First-principles data

sodium hexafluorobismuthate (NaBiF6) (R-3, rhombohedral) / r2SCAN meta-GGA / ρ: 4.718 g/cm^3 / mean nearest-neighbour (NN) spacing: 2.044 Å